When an unsupported (100) nanosheet comprising 6 cationic layers of orthorhombic Pbcn-ZrO2 (indexed with a = 5.0 Å, b = 5.6 Å, c = 5.2 Å, coverage of 1 H2O per 29 Å² on each surface) is calculated with r²SCAN+rVV10 (remark: not checked against measurements; the Pbcn crystal isn't quite a minimum; the bare film is only metastable; sensitive to the arrangement of H), the change in ionisation energy from the bare film (from the bulk band edge, mean of both faces) is -0.64 eV. When an O atom (bonded to 3 Hf at 2.06 to 2.18 Å; 2.5 Å from the defect's centre; 0.8 Å into the amorphous HfO2 from the interface) at N on O's site with added H (charge 0; 0.9 Å into the amorphous In3GaZn2O8 from the interface) in a stack of non-crystalline HfO2 layer over a non-crystalline In3GaZn2O8 underlayer is calculated with PBEsol ΔSCF on HSE06 geometries (remark: atoms' shifts narrowly missed their lab check; one small model of the interface), the core-level O 1s binding-energy shift (relative to the same atom without the defect) is -0.02 eV, the initial-state part of the O 1s shift (relative to the same atom without the defect) is -0.01 eV and the final-state (screening) part of the O 1s shift (relative to the same atom without the defect) is -0.01 eV. We ran optB86b-vdW on r²SCAN geometries on dissolved Os in AuAl2 (Fm-3m) (rich limits set by the pure elements or spontaneous vacancies, ignoring other compounds) (remark: the same calculation in r2SCAN missed its lab check) and found that its equilibrium activation energy of diffusion by Al vacancies, from its most stable site (Au-rich) is 3.55 eV and its equilibrium activation energy of diffusion by Al vacancies, from its most stable site (Al-rich) is 6.19 eV. We ran LAK on r²SCAN geometries on a metal with a share of the trapped electrons at an O vacancy holding one H (charge -1; with two electrons trapped on metals) in reduced-density amorphous InGaZnO4 (ρ = 5.53 g cm⁻³) (remark: such values missed their lab check; a learned potential made the glass; some sites may ionize in a larger cell; some sites aren't minima in HSE06; some sites include a lasting rearrangement of the glass; most sites are probably less stable than at charge +1) and found that its size of the quadrupole coupling C_Q of ⁶⁷Zn (mean over 12 sites where that is Zn) is 33.0 MHz, its size of the quadrupole coupling C_Q of ⁶⁷Zn (lowest of 12 sites where that is Zn) is 18.2 MHz, its size of the quadrupole coupling C_Q of ⁶⁷Zn (highest of 12 sites where that is Zn) is 50.6 MHz and its scatter (1σ) of the size of the quadrupole coupling C_Q of ⁶⁷Zn (over 12 sites where that is Zn) is 10.2 MHz. When CHCHCHCCHCH* → CHCHCCHCHC* + H* on Rh(100) is calculated with harmonic transition-state theory on r²SCAN+rVV10//rev-vdW-DF2 (remark: the same calculation in rev-vdW-DF2 missed its lab check on barriers), the log10 of the forward rate constant in s⁻¹ (200 °C) is 8.5, the log10 of the forward rate constant in s⁻¹ (300 °C) is 9.4, the log10 of the forward rate constant in s⁻¹ (400 °C) is 10.0 and the log10 of the backward rate constant in s⁻¹ (300 °C, per site at unit coverages) is 6.0. When an O atom (bonded to 2 In and 1 Zn at 1.97 to 2.14 Å) in amorphous InZnO_x (In/Zn = 2/1) (undefected host, quenched structure no. 6) is calculated with HSE06 on r²SCAN geometries (remark: such values missed their lab check; a learned potential made the glass), the quadrupole coupling C_Q of ¹⁷O is 3.03 MHz. When Cu incorporated on the La sublattice in A-type La2O3 (charge -1, spin 1/2, about Cs symmetry, nucleus: O with 1 Cu at 1.93 Å and 3 La at 2.37 to 2.49 Å, 1.93 Å from the atom with the most spin, mean of 2 alike) is calculated with PBEsol on HSE06 geometries, the isotropic ¹⁷O hyperfine coupling a is -26.8 MHz, the axial ¹⁷O hyperfine coupling b (A∥ = a + 2b) is -14.2 MHz, the quadrupole coupling eQVzz/h of ¹⁷O is -3.65 MHz and the net spin on the atom (in its Voronoi cell) is 0.090 electrons. When an orthorhombic (Pca2_1) Hf0.5Zr0.5O2(001) ferroelectric capacitor with N-terminated NbN(111) electrodes at zero bias (8 cation layers, ordered alloy, rock-salt NbN strained to match the film, abrupt interfaces, single domain, polarization referenced to cubic fluorite) is calculated with PBEsol with a finer k-mesh on r²SCAN+rVV10 geometries (remark: the same calculation in r2SCAN+rVV10 missed its lab check; an electrode reconstructed; includes any change in the interface's bonding), the change in the electron barrier on polarization switching (pointing away from the electrode minus toward it) is -1.65 eV.